DFT results

dissociation of adsorbed N2H4 into adsorbed NH2NH and H on Rh(211) with 1.7 preadsorbed Cp ligands per nm², 1.78 nm² cell by harmonic transition-state theory on r2SCAN+rVV10//rev-vdW-DF2 (remark: the same calculation in rev-vdW-DF2 missed its lab check on clean surfaces' barriers; the search may have missed a lower arrangement of the layer; any barrier to entering the layer is left out; the slab's lower magnetic state isn't used) => log10 of the reactive sticking coefficient at 300 °C, neglecting site blocking by the layer 0.0
the reaction Ru(PhEt)(chd)* → Ru(chd)* + PhEt* on Ru(10-15) precovered with 1.2 PhEt per nm², 1.69 nm² cell, PhEt: ethylbenzene, chd: 1,3-cyclohexadiene by harmonic transition-state theory on RPBE//rev-vdW-DF2 (remark: the saddle has no imaginary mode on a rigid slab; may be too fast, as any rise to the separated fragments isn't counted) => log10 of the reactive sticking coefficient at 300 °C, neglecting site blocking by the layer 0.0
dissociation step *HCOOH → *HCO + *OH on O/Mo(110) with 10.7 O atoms per nm² already on the surface, 1.12 nm² cell by harmonic transition-state theory on r2SCAN+rVV10//rev-vdW-DF2 (remark: the same calculation in rev-vdW-DF2 missed its lab check on clean surfaces' barriers; the layer has a lower arrangement that the search missed; the barrier may be far too high, as the path may not begin at the reactant's lowest pose; counts from the reactant's rearranged layer; the top may be too high, as its layer is in a higher form than the reactant's; any barrier to entering the layer is left out) => log10 of the reactive sticking coefficient at 300 °C, neglecting site blocking by the layer 0.0
cleavage reaction N2H4(a) → 2 NH2(a) on the CH2CHCH2-covered Ir(111) facet (2.9 CH2CHCH2 per square nanometre), 1.03 nm² cell by harmonic transition-state theory on RPBE//rev-vdW-DF2 (remark: the layer rearranges into a higher form than its reference, and a lower one may exist; any barrier to entering the layer is left out) => log10 of the reactive sticking coefficient at 300 °C, neglecting site blocking by the layer -9.4
the reaction Si3H8* → SiH3SiH2SiH2* + H* on Co/Si-terminated CoSi(100) precovered with 3.2 Me-amd per nm², 1.56 nm² cell, Me-amd: N,N'-dimethylacetamidinate by harmonic transition-state theory on optB88-vdW//rev-vdW-DF2 (remark: the same calculation in rev-vdW-DF2 missed its lab check on clean surfaces' barriers; the layer has a lower arrangement that the search missed) => log10 of the reactive sticking coefficient at 300 °C, neglecting site blocking by the layer -2.5
Al(C2H5)3* dissociation to Al(C2H5)2* + C2H5* on Rh-precovered RhAl(110) (Al/Rh termination, 15.8 Rh adatoms nm⁻²), 1.01 nm² cell by harmonic transition-state theory on optB88-vdW//rev-vdW-DF2 (remark: the same calculation in rev-vdW-DF2 missed its lab check on clean surfaces' barriers; may be too fast, as any rise to the separated fragments isn't counted) => log10 of the reactive sticking coefficient at 300 °C 0.0
the reaction RuCl2(CO)3* → RuCl(CO)3* + Cl* on Ru/Si-terminated CsCl-type RuSi(110) precovered with 6.2 CH3 per nm², 0.97 nm² cell by harmonic transition-state theory on RPBE//rev-vdW-DF2 (remark: the barrier may be too high, as the path starts above the reactants' lowest state; the saddle has no imaginary mode on a rigid slab; the surface itself rearranges; the layer rearranges into a higher form than its reference, and a lower one may exist; may be too fast, as any rise to the separated fragments isn't counted) => log10 of the reactive sticking coefficient at 300 °C, neglecting site blocking by the layer -30.0
reaction AlCl3* → AlCl2* + Cl* on Al-terminated γ-TiAl(110) precovered with 3.7 CH3CH(CH3)O per nm², 1.37 nm² cell by harmonic transition-state theory on r2SCAN+rVV10//rev-vdW-DF2 (remark: the same calculation in rev-vdW-DF2 missed its lab check on clean surfaces' barriers; the layer rearranges into a higher form than its reference, and a lower one may exist; the search may have missed a lower arrangement of the layer; any barrier to entering the layer is left out; no saddle, as the path falls straight to the products; the slab's lower magnetic state isn't used; may be too fast, as any rise to the separated fragments isn't counted) => log10 of the reactive sticking coefficient at 300 °C, neglecting site blocking by the layer 0.0